{"compound": "bare Ru(0001) versus α-cristobalite SiO2(101) with 4.9 Cl per nm²", "system": "initial uptake of RuO4 with no inhibitor, p_precursor = 10 Pa", "method": "transition-state theory on rev-vdW-DF2//r2SCAN+rVV10 (no better than guessing on published processes)", "remark": "this method missed its lab check on sticking probabilities; first steps on ideal surfaces, not a film's selectivity; the limits are for a further step that takes 1 s or no time; this approach missed its lab check on selectivity; uptake on Ru(0001) may be too high", "lower limit of log10 of the uptake rate on Ru(0001) over that on chlorinated cristobalite (150 °C)": 17.2, "lower limit of log10 of the uptake rate on Ru(0001) over that on chlorinated cristobalite (250 °C)": 14.6, "lower limit of log10 of the uptake rate on Ru(0001) over that on chlorinated cristobalite (350 °C)": 12.9, "upper limit of log10 of the uptake rate on Ru(0001) over that on chlorinated cristobalite (150 °C)": 21.2, "upper limit of log10 of the uptake rate on Ru(0001) over that on chlorinated cristobalite (250 °C)": 20.2, "upper limit of log10 of the uptake rate on Ru(0001) over that on chlorinated cristobalite (350 °C)": 19.6}